Simulation summary

According to DFT (PBEsol), the (001) orthorhombic scandium monosilicide surface [Pnma] (7.9 Å film) has a surface energy of 1.97 J/m².